DFT results

crystal & space group & system & theory & result & measured \\
\hline
LiBC & P6$_3$/mmc & - & GW (G0W0 from r²SCAN) & calculated band-gap energy 1.71 eV & - \\
Cu$_{12}$Si & Im$\bar{3}$ & (310) surface & r2SCAN & surface formation energy 1.54 J/m^2 & - \\
Y$_2$Se$_3$ & Pnma & - & r²SCAN+rVV10 & density 5.66 g/cc; energy relative to the most stable decomposition products -67 meV atom⁻¹; E$_{coh}$ 5.55 eV atom⁻¹ & Y2Se3 (Fddd): density = 5.13 g/cm³ \\
Ta$_2$Zr$_7$N$_9$ & Fm$\bar{3}$m & - & r2SCAN & density 8.89 g/cc; energy relative to the most stable decomposition products 94 meV atom⁻¹; E$_{coh}$ 7.22 eV atom⁻¹; Fermi-level density of states 0.35 per eV per atom & - \\